Calculated properties

DFT (r2SCAN) gives tantalum vanadium carbide (TaV₂C) (#63) a formation energy of -0.4 eV per atom.
DFT (r2SCAN) gives Li3Fe4Ir8Si (Pm-3m) a formation energy of -0.3 eV per atom.
DFT (r2SCAN) gives barium niobium fluoride (BaNbF₇) (#205) a formation energy of -3.8 eV per atom.
hybrid DFT (HSE06) predicts that calcium tantalum vanadium oxide (Ca₂TaVO₆) (#14) has a formation energy of -3.1 eV per atom.